Computed values

OH-terminated amorphous SiO2 (4.1 OH nm⁻²), reaction O-H* + HfCp2Cl2 → O-Hf(C5H5)2Cl* + HCl (HfCp2Cl2 = dichlorobis(cyclopentadienyl)hafnium), surface cell area 1.45 nm² by ωB97M-V//r²SCAN+rVV10 (remark: r2SCAN+rVV10 missed its lab check on barriers; a lower path may exist; one patch of a glass that a learned potential made; the slab has a lower form) -> ETS − E(separated reactants) -0.43 eV